First-principles data

iridium (Ir) (Fm-3m, no. 225), off-center O_Ir paired with off-center S_Ir, 108-site supercell, r = 2.73 Å, lattice-site spacing 2.72 Å, no neighbours of the host in common, O with 3 Ir neighbours, S with 3 Ir neighbours; PBEsol on rescaled r2SCAN geometries (remark: the same calculation in r2SCAN missed its lab check on indium's pairs in Cu and Ag; may include binding to the vacancies beside the guests); binding energy (positive for attraction) 0.773 eV
Ru (P63/mmc), O-P pair (interstitial O and P on Ru's site), 96-site supercell, 1.67 Å apart, sharing no host neighbours, O beside 3 Ru; PBEsol on rescaled r2SCAN geometries (remark: not checked against measurements); binding energy (positive for attraction) 1.402 eV
Mo (Im-3m), H-O pair (interstitial H and interstitial O), 108-site supercell, 2.29 Å apart, sharing 1 host neighbour, H beside 4 Mo, O beside 4 Mo; r2SCAN (remark: not checked against measurements); binding energy (positive for attraction) 0.168 eV